hybrid DFT (HSE06) run on K2Pd3S6 (space group C2/m) finished: calculated electronic band gap = 1.38 eV
DFT (r2SCAN) run on Sr₂GeS₄ (space group P2₁) finished: calculated electronic band gap = 2.98 eV
hybrid DFT (HSE06) run on Li₃MnPS (space group I2₁2₁2₁) finished: calculated electronic band gap = 2.19 eV
DFT (r2SCAN) run on Co₅H (space group P3̄m1) finished: calculated electronic band gap = 0.00 eV
hybrid DFT (HSE06) run on AgAl₃As₂Te₂ (space group P4̄m2) finished: calculated electronic band gap = 1.56 eV
DD-RSH-CAM with spin-orbit coupling run on NaTl2InF6 (space group Fm-3m) finished: calculated electronic band gap = 7.03 eV
r²SCAN+rVV10 run on LaH3 (space group Fm-3m) finished: calculated electronic band gap = 0.10 eV [experimental value: optical gap 1.87 eV]
DFT (r2SCAN) run on RbCrH₂O (space group C2) finished: calculated electronic band gap = 0.87 eV